DFT results

cadmium uranate (CdUO4) (space group Cmmm) by DFT-r2SCAN → m*_DOS (electrons) 11 m_e, effective density of states in the conduction band at 300 K 9.7e+20 cm⁻³, E_CB2 − E_CB1 0.07 eV, effective mass (holes) 4.2 m_e, m*_DOS,h 6.7 m_e, NV (300 K) 4.4e+20 cm⁻³
K2TlAlO4 (space group I-4) by DFT-r2SCAN → m*_DOS (electrons) 0.53 m_e, effective density of states in the conduction band at 300 K 9.7e+18 cm⁻³, E_CB2 − E_CB1 4.41 eV, effective mass (holes) 12 m_e, m*_DOS,h 27 m_e, NV (300 K) 3.4e+21 cm⁻³
KLaPuBr6 (space group P-31c) by r2SCAN+rVV10 → m*_DOS (electrons) 14 m_e, effective density of states in the conduction band at 300 K 1.3e+21 cm⁻³, E(next same-spin CB) − E(lowest CB) 0.00 eV, separation between Ec↑ and Ec↓ 0.13 eV, m*_DOS,h 26 m_e, NV (300 K) 3.3e+21 cm⁻³
Cu3TaTeS3 (space group R3m) by DFT-r2SCAN → m*_DOS (electrons) 2.9 m_e, effective density of states in the conduction band at 300 K 1.3e+20 cm⁻³, E_CB2 − E_CB1 0.40 eV, effective mass (holes) 0.80 m_e, m*_DOS,h 1.2 m_e, NV (300 K) 3.2e+19 cm⁻³
Cs3HoEr2Te6 (space group C2/m) by r2SCAN+rVV10 → m*_DOS (electrons) 1.2 m_e, effective density of states in the conduction band at 300 K 3.1e+19 cm⁻³, E_CB2 − E_CB1 0.30 eV, effective mass (holes) 0.52 m_e, m*_DOS,h 1.1 m_e, NV (300 K) 2.8e+19 cm⁻³
FrH2I (space group Pmmn) by r2SCAN+rVV10 → m*_DOS (electrons) 1.5 m_e, effective density of states in the conduction band at 300 K 4.8e+19 cm⁻³, E_CB2 − E_CB1 0.09 eV, effective mass (holes) 2.1 m_e, m*_DOS,h 5.6 m_e, NV (300 K) 3.3e+20 cm⁻³
TlCaZrF7 (space group Cmcm) by DFT-r2SCAN → m*_DOS (electrons) 2.0 m_e, effective density of states in the conduction band at 300 K 7.3e+19 cm⁻³, E_CB2 − E_CB1 0.24 eV, effective mass (holes) 6.7 m_e, m*_DOS,h 7.9 m_e, NV (300 K) 5.5e+20 cm⁻³
Sr2(AsO4)Br (space group Pbcm) by DFT-r2SCAN → m*_DOS (electrons) 0.42 m_e, effective density of states in the conduction band at 300 K 6.8e+18 cm⁻³, E_CB2 − E_CB1 1.15 eV, effective mass (holes) 1.9 m_e, m*_DOS,h 7.2 m_e, NV (300 K) 4.8e+20 cm⁻³
leningradite PbCu3V2O8Cl2 by DFT-r2SCAN → m*_DOS (electrons) 5.4 m_e, effective density of states in the conduction band at 300 K 3.2e+20 cm⁻³, E(next same-spin CB) − E(lowest CB) 0.01 eV, effective mass (holes) 1.6 m_e, m*_DOS,h 2.0 m_e, NV (300 K) 6.9e+19 cm⁻³
LiPuBr5 (space group C2/c) by r2SCAN+rVV10 → m*_DOS (electrons) 5.8 m_e, effective density of states in the conduction band at 300 K 3.5e+20 cm⁻³, E(next same-spin CB) − E(lowest CB) 0.00 eV, separation between Ec↑ and Ec↓ 1.27 eV, effective mass (holes) 4.0 m_e, m*_DOS,h 4.6 m_e
MgBeH4 (space group I41/amd) by DFT-r2SCAN → m*_DOS (electrons) 1.2 m_e, effective density of states in the conduction band at 300 K 3.3e+19 cm⁻³, E_CB2 − E_CB1 0.46 eV, effective mass (holes) 0.90 m_e, m*_DOS,h 1.5 m_e, NV (300 K) 4.6e+19 cm⁻³
Zr2RuPtSb2 (space group I-42d) by DFT-r2SCAN → m*_DOS (electrons) 1.9 m_e, effective density of states in the conduction band at 300 K 6.6e+19 cm⁻³, E_CB2 − E_CB1 0.00 eV, effective mass (holes) 1.0 m_e, m*_DOS,h 3.7 m_e, NV (300 K) 1.8e+20 cm⁻³
CaMnSe2 (space group P-3m1) by DFT-r2SCAN → m*_DOS (electrons) 1.2 m_e, effective density of states in the conduction band at 300 K 3.3e+19 cm⁻³, E(next same-spin CB) − E(lowest CB) 0.00 eV, effective mass (holes) 1.0 m_e, m*_DOS,h 2.1 m_e, NV (300 K) 7.7e+19 cm⁻³
CsPa(AsO4)2 (space group P-3m1) by DFT-r2SCAN → m*_DOS (electrons) 22 m_e, effective density of states in the conduction band at 300 K 2.6e+21 cm⁻³, E_CB2 − E_CB1 0.31 eV, effective mass (holes) 3.8 m_e, m*_DOS,h 6.1 m_e, NV (300 K) 3.7e+20 cm⁻³
C9H5N3 (space group P21/c) by r2SCAN+rVV10 → m*_DOS (electrons) 7.8 m_e, effective density of states in the conduction band at 300 K 5.5e+20 cm⁻³, E_CB2 − E_CB1 0.00 eV, effective mass (holes) 4.9 m_e, m*_DOS,h 5.5 m_e, NV (300 K) 3.2e+20 cm⁻³
C8H8O3S (space group P21/c) by r2SCAN+rVV10 → m*_DOS (electrons) 8.7 m_e, effective density of states in the conduction band at 300 K 6.5e+20 cm⁻³, E_CB2 − E_CB1 0.00 eV, effective mass (holes) 25 m_e, m*_DOS,h 10 m_e, NV (300 K) 8.4e+20 cm⁻³
CrI3 (space group R-3) by r2SCAN+U+rVV10 → m*_DOS (electrons) 5.8 m_e, effective density of states in the conduction band at 300 K 3.5e+20 cm⁻³, E(next same-spin CB) − E(lowest CB) 0.00 eV, separation between Ec↑ and Ec↓ 1.65 eV, effective mass (holes) 1.5 m_e, m*_DOS,h 2.0 m_e
C3H6N4O3 (space group C2/c) by r2SCAN+rVV10 → m*_DOS (electrons) 6.0 m_e, effective density of states in the conduction band at 300 K 3.7e+20 cm⁻³, E_CB2 − E_CB1 0.00 eV, effective mass (holes) 13 m_e, m*_DOS,h 11 m_e, NV (300 K) 8.9e+20 cm⁻³
La2ZnPtO6 (space group R-3) by DFT-r2SCAN → m*_DOS (electrons) 2.5 m_e, effective density of states in the conduction band at 300 K 1e+20 cm⁻³, E_CB2 − E_CB1 1.17 eV, effective mass (holes) 2.2 m_e, m*_DOS,h 4.4 m_e, NV (300 K) 2.3e+20 cm⁻³
CuFeF6 (space group R-3) by r2SCAN+U → m*_DOS (electrons) 7.5 m_e, effective density of states in the conduction band at 300 K 5.2e+20 cm⁻³, E(next same-spin CB) − E(lowest CB) 0.20 eV, separation between Ec↑ and Ec↓ 2.10 eV, effective mass (holes) 2.8 m_e, m*_DOS,h 4.5 m_e
Ca4Sb2Te (space group I-42d) by r2SCAN+rVV10 → m*_DOS (electrons) 5.0 m_e, effective density of states in the conduction band at 300 K 2.8e+20 cm⁻³, E_CB2 − E_CB1 0.00 eV, effective mass (holes) 0.46 m_e, m*_DOS,h 0.71 m_e, NV (300 K) 1.5e+19 cm⁻³
AlCm3S6 (space group Cmc21) by DFT-r2SCAN → m*_DOS (electrons) 3.4 m_e, effective density of states in the conduction band at 300 K 1.6e+20 cm⁻³, E(next same-spin CB) − E(lowest CB) 0.00 eV, effective mass (holes) 1.7 m_e, m*_DOS,h 2.6 m_e, NV (300 K) 1.1e+20 cm⁻³
NdMoReO8 (space group P21/c) by DFT-r2SCAN → m*_DOS (electrons) 3.6 m_e, effective density of states in the conduction band at 300 K 1.7e+20 cm⁻³, E_CB2 − E_CB1 0.00 eV, m*_DOS,h 24 m_e, NV (300 K) 3e+21 cm⁻³, energy separation between the two highest valence bands 0.00 eV
CuInGa4Se8 (space group P-42m) by r2SCAN+rVV10 → m*_DOS (electrons) 0.14 m_e, effective density of states in the conduction band at 300 K 1.3e+18 cm⁻³, E_CB2 − E_CB1 0.73 eV, effective mass (holes) 1.3 m_e, m*_DOS,h 4.8 m_e, NV (300 K) 2.6e+20 cm⁻³